Simulation summary

compound; space group; case; functional; remark; density of states within about 0.2 eV of the Fermi level [states/eV per atom]
ScIrGa₂; P2₁/m; -; r²SCAN+SOC; -; 0.527
AuCu₅Sn₆(112̄0) surface; R3̄; 7.2 Å film; r²SCAN+D3(BJ)-ATM+SOC; doubtful; 0.597